LAK on r2SCAN geometries gives an O atom (bonded to 4 In at 2.13 to 2.29 Å) in glassy In2O3 (no defects, quench #6) (remark: such values missed their lab check; a learned potential made the glass) a quadrupole coupling C_Q of ¹⁷O of -0.85 MHz.
LAK on r2SCAN geometries predicts that an O atom (bonded to 3 In and 1 Zn; 2.58 Å from the defect) at an O vacancy with one H 2.1 Å away (charge -1; as H on metal; the missing O was bonded to 3 In and 1 Zn; the metals nearest to the vacant site are In at 1.6 Å, In at 1.8 Å, Zn at 2.4 Å, In at 2.8 Å and In at 3.5 Å) in a-In–Ga–Zn–O with cation ratio In:Ga:Zn = 10:1:1 (remark: such values missed their lab check; a learned potential made the glass; it may ionize in a larger cell; metals trap two of the electrons, and in HSE06 such forms are almost never as stable as charge +1) has a quadrupole coupling C_Q of ¹⁷O of -2.57 MHz.
HSE06 on r2SCAN geometries predicts that an O atom (bonded to 1 Ga and 2 Zn; 3.10 Å from the defect) at interstitial H (charge -1; as H on metal; nearest metals Ga at 1.6 Å, Zn at 2.1 Å, Zn at 2.8 Å, Ga at 2.9 Å and Zn at 3.5 Å) in amorphous Ga-Zn oxide (Ga:Zn = 2:1) (remark: such values missed their lab check; a learned potential made the glass; usually not the lowest form at this charge; includes a lasting rearrangement of the glass) has a quadrupole coupling C_Q of ¹⁷O of 5.91 MHz.
HSE06 on r2SCAN geometries gives an O atom (bonded to 2 Ga and 1 Zn; 3.58 Å from the defect) at an O vacancy (charge 0; the missing O was bonded to 3 Ga; nearest metals Ga at 1.5 Å, Ga at 1.7 Å, Ga at 2.4 Å, Ga at 3.1 Å and Ga at 3.4 Å) in a-Ga-Zn-O (cation ratio Ga:Zn = 5:1) (remark: such values missed their lab check; a learned potential made the glass) a quadrupole coupling C_Q of ¹⁷O of 5.40 MHz.
LAK on r2SCAN geometries predicts that an O atom (bonded to 1 In and 2 Ga; 3.44 Å from the defect) at an O vacancy with two H 2.1 and 4.1 Å away (charge +2; as one H on metal and a hydroxyl; the missing O was bonded to 1 In and 2 Ga; the metals nearest to the vacant site are Ga at 2.4 Å, In at 2.5 Å, Ga at 2.6 Å, In at 3.2 Å and In at 3.3 Å) in a-In–Ga–Zn–O with cation ratio In:Ga:Zn = 3:2:1 (remark: such values missed their lab check; a learned potential made the glass) has a quadrupole coupling C_Q of ¹⁷O of 3.92 MHz.
LAK on r2SCAN geometries gives an O atom (neighbours Ga at 1.85 Å (which has 4 O), In at 2.06 Å (5 O), In at 2.14 Å (5 O); 2.33 Å from the defect) at an O vacancy (charge +2; the missing O was bonded to 2 In and 1 Ga; nearest metals In at 2.5 Å, Ga at 2.6 Å, In at 2.6 Å, In at 3.2 Å and In at 3.5 Å) in a-In–Ga–Zn–O with cation ratio In:Ga:Zn = 4:1:1 (remark: such values missed their lab check; a learned potential made the glass) a quadrupole coupling C_Q of ¹⁷O of 5.09 MHz and a field-gradient asymmetry η of 0.15.
HSE06 on r2SCAN geometries gives an O atom (bonded to 2 Ga and 1 Zn; to 1 Ga and 2 Zn without the defect; 2.37 Å from the defect) at an O vacancy (charge +2; the missing O was bonded to 1 Ga and 3 Zn; nearest metals Zn at 1.7 Å, Ga at 2.3 Å, Ga at 2.6 Å, Zn at 2.8 Å and Zn at 2.8 Å) in a-In–Ga–Zn–O with cation ratio In:Ga:Zn = 1:3:6 (remark: such values missed their lab check; a learned potential made the glass; includes a lasting rearrangement of the glass) a quadrupole coupling C_Q of ¹⁷O of 5.13 MHz.
DFT (r2SCAN) predicts that an O atom (bonded to 1 In and 2 Ga; 3.55 Å from the defect) at interstitial H (charge -1; as a hydroxyl; nearest metals Zn at 2.4 Å, Zn at 2.5 Å, In at 2.6 Å, Ga at 2.9 Å and Ga at 3.3 Å) in a-In–Ga–Zn–O with cation ratio In:Ga:Zn = 2:3:1 (remark: such values missed their lab check; a learned potential made the glass; metals trap two of the electrons, and in HSE06 such forms are almost never as stable as charge +1; includes a lasting rearrangement of the glass) has a quadrupole coupling C_Q of ¹⁷O of 4.42 MHz and a field-gradient asymmetry η of 0.69.
r2SCAN with semicore states predicts that an O atom (bonded to 1 Ga and 3 Zn at 1.85 to 2.10 Å) (the 3rd highest in coupling of 3 such) in a-Ga-Zn-O (cation ratio Ga:Zn = 1:2) (no defects, quench #7) (remark: such values missed their lab check; a learned potential made the glass) has a quadrupole coupling C_Q of ¹⁷O of -3.52 MHz.
r2SCAN with semicore states predicts that an O atom (bonded to 2 In and 2 Zn at 1.96 to 2.24 Å) in a-In-Zn-O (cation ratio In:Zn = 1:5) (no defects, quench #3) (remark: such values missed their lab check; a learned potential made the glass) has a quadrupole coupling C_Q of ¹⁷O of 2.45 MHz.
HSE06 on r2SCAN geometries predicts that an O atom (bonded to 1 In and 2 Ga; 3.94 Å from the defect) at interstitial H (charge -1; as H on metal; nearest metals In at 1.9 Å, In at 2.1 Å, Ga at 2.8 Å, In at 3.0 Å and Ga at 3.0 Å) in a-In–Ga–Zn–O with cation ratio In:Ga:Zn = 1:4:1 (remark: such values missed their lab check; a learned potential made the glass; usually not the lowest form at this charge) has a quadrupole coupling C_Q of ¹⁷O of 6.23 MHz.
HSE06 on r2SCAN geometries predicts that an O atom (bonded to 3 In and 1 Ga; 2.95 Å from the defect) at interstitial H (charge +1; as a hydroxyl; nearest metals Ga at 2.2 Å, In at 2.6 Å, In at 2.6 Å, In at 2.7 Å and In at 2.7 Å) in amorphous In-Ga oxide (In:Ga = 3:1) (remark: such values missed their lab check; a learned potential made the glass) has a quadrupole coupling C_Q of ¹⁷O of 3.34 MHz.
LAK on r2SCAN geometries gives an O atom (neighbours Zn at 1.95 Å (which has 3 O), Zn at 1.97 Å (4 O), Zn at 2.02 Å (4 O), Zn at 2.02 Å (4 O); 2.99 Å from the defect) at an O vacancy (charge 0; the missing O was bonded to 2 Ga and 1 Zn; nearest metals Ga at 1.5 Å, Ga at 1.5 Å, Zn at 2.1 Å, Zn at 3.0 Å and Zn at 3.4 Å) in a-Ga-Zn-O (cation ratio Ga:Zn = 1:5) (remark: such values missed their lab check; a learned potential made the glass) a quadrupole coupling C_Q of ¹⁷O of 2.63 MHz and a field-gradient asymmetry η of 0.59.
DFT (r2SCAN) gives an O atom (bonded to 4 In; 3.37 Å from the defect) at an O vacancy (charge +2; the missing O was bonded to 4 In; nearest metals In at 2.1 Å, In at 2.4 Å, In at 2.6 Å, In at 3.1 Å and In at 3.1 Å) in a-In-Zn-O (cation ratio In:Zn = 5:1) (remark: such values missed their lab check; a learned potential made the glass) a quadrupole coupling C_Q of ¹⁷O of -2.12 MHz and a field-gradient asymmetry η of 0.25.
DFT (r2SCAN) gives an O atom (bonded to 2 In and 1 Ga; 3.44 Å from the defect) at interstitial H (charge -1; as a hydroxyl; nearest metals Ga at 2.3 Å, Ga at 2.5 Å, Ga at 2.6 Å, Zn at 2.6 Å and In at 2.6 Å) in a-In–Ga–Zn–O with cation ratio In:Ga:Zn = 2:1:2 (remark: such values missed their lab check; a learned potential made the glass; metals trap two of the electrons, and in HSE06 such forms are almost never as stable as charge +1; includes a lasting rearrangement of the glass) a quadrupole coupling C_Q of ¹⁷O of 4.91 MHz and a field-gradient asymmetry η of 0.36.
DFT (r2SCAN) predicts that an O atom (bonded to 2 In and 2 Ga; 3.78 Å from the defect) at an O vacancy holding two H (charge 0; as two H on metals; the missing O was bonded to 4 In; nearest metals In at 2.2 Å, In at 2.2 Å, In at 2.3 Å, In at 2.4 Å and Ga at 3.7 Å) in amorphous In-Ga oxide (In:Ga = 2:1) (remark: such values missed their lab check; a learned potential made the glass) has a quadrupole coupling C_Q of ¹⁷O of 3.52 MHz and a field-gradient asymmetry η of 0.56.
r2SCAN with semicore states predicts that an O atom (bonded to 3 In and 1 Zn at 2.17 to 2.27 Å) in a-In–Ga–Zn–O with cation ratio In:Ga:Zn = 2:1:3 (no defects, quench #4) (remark: such values missed their lab check; a learned potential made the glass) has a quadrupole coupling C_Q of ¹⁷O of -1.95 MHz.
LAK on r2SCAN geometries gives an O atom (bonded to 2 Ga and 1 Zn at 1.85 to 1.95 Å) (the higher in coupling of 2 such) in a-Ga-Zn-O (cation ratio Ga:Zn = 1:1) (no defects, quench #8) (remark: such values missed their lab check; a learned potential made the glass) a quadrupole coupling C_Q of ¹⁷O of 5.94 MHz.
r2SCAN with semicore states predicts that an O atom (bonded to 1 In and 3 Ga at 1.86 to 2.23 Å) in a-In-Ga-O (cation ratio In:Ga = 1:2) (no defects, quench #8) (remark: such values missed their lab check; a learned potential made the glass) has a quadrupole coupling C_Q of ¹⁷O of 2.48 MHz.
r2SCAN with semicore states predicts that an O atom (bonded to 2 In and 2 Zn at 1.90 to 2.18 Å) in amorphous In-Zn oxide (In:Zn = 1:2) (defect-free, quenched sample 7) (remark: such values missed their lab check; a learned potential made the glass) has a quadrupole coupling C_Q of ¹⁷O of 1.54 MHz.
LAK on r2SCAN geometries gives an O atom (bonded to 2 In and 2 Zn; 3.94 Å from the defect) at interstitial H (charge +1; as a hydroxyl; nearest metals In at 2.5 Å, In at 2.6 Å, Zn at 2.7 Å, In at 2.8 Å and Zn at 2.9 Å) in a-In-Zn-O (cation ratio In:Zn = 2:1) (remark: such values missed their lab check; a learned potential made the glass; the sign means little, as η is near 1) a quadrupole coupling C_Q of ¹⁷O of -1.99 MHz.
LAK on r2SCAN geometries predicts that an O atom (bonded to 2 In and 1 Ga; 3.01 Å from the defect) at an O vacancy (charge +2; the missing O was bonded to 2 Ga and 1 Zn; nearest metals Ga at 1.9 Å, Zn at 2.1 Å, Ga at 2.6 Å, Ga at 3.2 Å and Zn at 3.3 Å) in amorphous In-Ga-Zn oxide (In:Ga:Zn = 1:3:2) (remark: such values missed their lab check; a learned potential made the glass) has a quadrupole coupling C_Q of ¹⁷O of 3.75 MHz.
r2SCAN with semicore states predicts that an O atom (bonded to 3 Ga at 1.89 to 2.14 Å) in glassy Ga2O3 (no defects, quench #5) (remark: such values missed their lab check; a learned potential made the glass) has a quadrupole coupling C_Q of ¹⁷O of 4.87 MHz.
DFT (r2SCAN) gives an O atom (bonded to 2 In, 1 Ga and 1 Zn; 3.20 Å from the defect) at an O vacancy with one H 4.3 Å away (charge -1; as H on metal; the missing O was bonded to 2 In and 2 Zn; the metals nearest to the vacant site are In at 1.7 Å, Zn at 1.9 Å, Zn at 2.0 Å, Zn at 2.6 Å and Zn at 3.3 Å) in a-In–Ga–Zn–O with cation ratio In:Ga:Zn = 1:1:2 (remark: such values missed their lab check; a learned potential made the glass; it may ionize in a larger cell; metals trap two of the electrons, and in HSE06 such forms are almost never as stable as charge +1; includes a lasting rearrangement of the glass) a quadrupole coupling C_Q of ¹⁷O of 2.26 MHz and a field-gradient asymmetry η of 0.63.
HSE06 on r2SCAN geometries gives an O atom (bonded to 3 In and 2 Zn; to 3 In without the defect; 3.49 Å from the defect) at an O vacancy with one H 4.1 Å away (charge -1; as H on metal; the missing O was bonded to 2 In and 2 Zn; the metals nearest to the vacant site are Zn at 1.6 Å, In at 1.8 Å, In at 2.5 Å, In at 3.1 Å and Zn at 3.3 Å) in amorphous In-Zn oxide (In:Zn = 1:1) (remark: such values missed their lab check; a learned potential made the glass; metals trap two of the electrons, and in HSE06 such forms are almost never as stable as charge +1) a quadrupole coupling C_Q of ¹⁷O of -0.55 MHz.
LAK on r2SCAN geometries predicts that an O atom (bonded to 3 In and 1 Zn; 2.56 Å from the defect) at an O vacancy with one H 3.5 Å away (charge -1; as H on metal; the missing O was bonded to 3 In and 1 Zn; the metals nearest to the vacant site are In at 1.9 Å, In at 2.2 Å, In at 2.2 Å, In at 2.4 Å and Zn at 2.9 Å) in a-In–Ga–Zn–O with cation ratio In:Ga:Zn = 4:2:3 (remark: such values missed their lab check; a learned potential made the glass; it may ionize in a larger cell; metals trap two of the electrons, and in HSE06 such forms are almost never as stable as charge +1; the sign means little, as η is near 1) has a quadrupole coupling C_Q of ¹⁷O of -2.88 MHz.
LAK on r2SCAN geometries gives an O atom (of a hydroxyl; neighbours Ga at 1.93 Å (which has 5 O), Ga at 1.93 Å (4 O); H at 0.970 Å; 0.97 Å from the defect) at interstitial H (charge +1; as a hydroxyl; nearest metals Ga at 2.5 Å, Ga at 2.5 Å, Zn at 2.9 Å, In at 3.0 Å and In at 4.0 Å) in a-In–Ga–Zn–O with cation ratio In:Ga:Zn = 1:2:1 (remark: such values missed their lab check; a learned potential made the glass; includes a lasting rearrangement of the glass) a quadrupole coupling C_Q of ¹⁷O of 7.28 MHz and a field-gradient asymmetry η of 0.88.
LAK on r2SCAN geometries predicts that an O atom (bonded to 1 In and 3 Zn at 1.98 to 2.13 Å) in a-In-Zn-O (cation ratio In:Zn = 1:3) (no defects, quench #5) (remark: such values missed their lab check; a learned potential made the glass) has a quadrupole coupling C_Q of ¹⁷O of -3.52 MHz.
LAK on r2SCAN geometries predicts that an O atom (bonded to 2 In and 1 Ga; 3.44 Å from the defect) at an O vacancy holding two H (charge +2; as one H on metal and a hydroxyl; the missing O was bonded to 3 Ga; nearest metals Ga at 1.8 Å, Ga at 2.1 Å, Ga at 2.1 Å, Ga at 3.1 Å and Ga at 3.6 Å) in a-In-Ga-O (cation ratio In:Ga = 1:5) (remark: such values missed their lab check; a learned potential made the glass) has a quadrupole coupling C_Q of ¹⁷O of 5.39 MHz.